First-principles data

Calculations on CdIn2SiAs4 [I-42m, #121] with ensemble Monte Carlo (on r2SCAN's valleys corrected by HSE06) yield a fall of the electrons' velocity between the field of its maximum and twice that field of 27 %, a maximum drift velocity of electrons of 2.26 10⁷ cm/s, a field at which electrons reach 90% of their maximum velocity of 3.4 kV/cm, an electron mobility along the field by Monte Carlo of 7700 cm²/(V s), a field at the electrons' peak velocity of 4.8 kV/cm and a mean energy of electrons at 100 kV/cm of 1.079 eV.
With ensemble Monte Carlo (on r2SCAN's valleys corrected by HSE06), we obtain for Zn2In2S5 [P6_3mc, #186] a fall of the electrons' velocity between the field of its maximum and twice that field of 18 %, a maximum drift velocity of electrons of 1.18 10⁷ cm/s, a field at which electrons reach 90% of their maximum velocity of 50 kV/cm, an electron mobility along the field by Monte Carlo of 360 cm²/(V s), a mean energy of electrons at 100 kV/cm of 0.208 eV and a mean velocity of electrons over their first 50 nm at 100 kV/cm of 1.37 10⁷ cm/s.
With ensemble Monte Carlo (on r2SCAN's valleys corrected by HSE06), we obtain for zinc-blende cadmium(II) telluride [F-43m, #216] a fall of the electrons' velocity between the field of its maximum and twice that field of 35 %, a maximum drift velocity of electrons of 1.48 10⁷ cm/s, a field at which electrons reach 90% of their maximum velocity of 9.7 kV/cm, an electron mobility along the field by Monte Carlo of 1400 cm²/(V s), a field at the electrons' peak velocity of 12 kV/cm and a mean energy of electrons at 20 kV/cm of 0.703 eV.
Calculations on BiCuOSe (bismuth copper selenium oxide) [P4/nmm, #129] with ensemble Monte Carlo (on r2SCAN's valleys corrected by HSE06) yield a fall of the electrons' velocity between the field of its maximum and twice that field of 23 %, a maximum drift velocity of electrons of 1.36 10⁷ cm/s, a field at which electrons reach 90% of their maximum velocity of 54 kV/cm, an electron mobility along the field by Monte Carlo of 320 cm²/(V s), a field at the electrons' peak velocity of 78 kV/cm and a mean energy of electrons at 100 kV/cm of 0.311 eV.
Calculations on Ag2Al2Te3Se [C2] with ensemble Monte Carlo (on r2SCAN's valleys corrected by HSE06) yield a fall of the electrons' velocity between the field of its maximum and twice that field of 28 %, a maximum drift velocity of electrons of 1.65 10⁷ cm/s, a field at which electrons reach 90% of their maximum velocity of 17 kV/cm, an electron mobility along the field by Monte Carlo of 1200 cm²/(V s), a field at the electrons' peak velocity of 23 kV/cm and a mean energy of electrons at 100 kV/cm of 0.645 eV.
Calculations on AgZn2GaS4 [I-42m, #121] with ensemble Monte Carlo (on r2SCAN's valleys corrected by HSE06) yield a fall of the electrons' velocity between the field of its maximum and twice that field of 35 %, a maximum drift velocity of electrons of 1.90 10⁷ cm/s, a field at which electrons reach 90% of their maximum velocity of 47 kV/cm, an electron mobility along the field by Monte Carlo of 580 cm²/(V s), a field at the electrons' peak velocity of 63 kV/cm and a mean energy of electrons at 100 kV/cm of 0.797 eV.
With ensemble Monte Carlo (on r2SCAN's valleys corrected by HSE06), we obtain for HgZn2Se3 [Cc] a fall of the electrons' velocity between the field of its maximum and twice that field of 33 %, a maximum drift velocity of electrons of 1.85 10⁷ cm/s, a field at which electrons reach 90% of their maximum velocity of 15 kV/cm, an electron mobility along the field by Monte Carlo of 1200 cm²/(V s), a field at the electrons' peak velocity of 19 kV/cm and a mean energy of electrons at 100 kV/cm of 1.194 eV.
With ensemble Monte Carlo (on r2SCAN's valleys corrected by HSE06), we obtain for MgZn2S3 [Cmc2_1, #36] a fall of the electrons' velocity between the field of its maximum and twice that field of 38 %, a maximum drift velocity of electrons of 1.81 10⁷ cm/s, a field at which electrons reach 90% of their maximum velocity of 71 kV/cm, an electron mobility along the field by Monte Carlo of 410 cm²/(V s), a field at the electrons' peak velocity of 92 kV/cm and a mean energy of electrons at 100 kV/cm of 0.377 eV.
With ensemble Monte Carlo (on r2SCAN's valleys corrected by HSE06), we obtain for Sr3(AsO4)2 (tristrontium diarsenate) [R-3m, #166] (remark: with imaginary phonons left out) a fall of the electrons' velocity between the field of its maximum and twice that field of 20 %, a maximum drift velocity of electrons of 1.68 10⁷ cm/s, a field at which electrons reach 90% of their maximum velocity of 650 kV/cm, an electron mobility along the field by Monte Carlo of 32 cm²/(V s), a field at the electrons' peak velocity of 900 kV/cm and a mean energy of electrons at 20 kV/cm of 0.041 eV.
With ensemble Monte Carlo (on r2SCAN's valleys corrected by HSE06), we obtain for Ga2TeS2 [I4_1md, #109] a fall of the electrons' velocity between the field of its maximum and twice that field of 7 %, a maximum drift velocity of electrons of 0.489 10⁷ cm/s, a field at which electrons reach 90% of their maximum velocity of 99 kV/cm, an electron mobility along the field by Monte Carlo of 74 cm²/(V s), a mean energy of electrons at 100 kV/cm of 0.069 eV and a mean velocity of electrons over their first 50 nm at 100 kV/cm of 0.43 10⁷ cm/s.
With ensemble Monte Carlo (on r2SCAN's valleys corrected by HSE06), we obtain for ZnAl2GeN4 [I-42m] a fall of the electrons' velocity between the field of its maximum and twice that field of 14 %, a maximum drift velocity of electrons of 2.47 10⁷ cm/s, a field at which electrons reach 90% of their maximum velocity of 160 kV/cm, an electron mobility along the field by Monte Carlo of 1200 cm²/(V s), a mean energy of electrons at 100 kV/cm of 0.084 eV and a mean velocity of electrons over their first 50 nm at 100 kV/cm of 1.81 10⁷ cm/s.
With ensemble Monte Carlo (on r2SCAN's valleys corrected by HSE06), we obtain for ordered Mg0.5Hg0.5GeP2 [I-4, #82] a fall of the electrons' velocity between the field of its maximum and twice that field of 13 %, a maximum drift velocity of electrons of 1.34 10⁷ cm/s, a field at which electrons reach 90% of their maximum velocity of 12 kV/cm, an electron mobility along the field by Monte Carlo of 2000 cm²/(V s), a mean energy of electrons at 100 kV/cm of 0.383 eV and a mean velocity of electrons over their first 50 nm at 100 kV/cm of 2.29 10⁷ cm/s.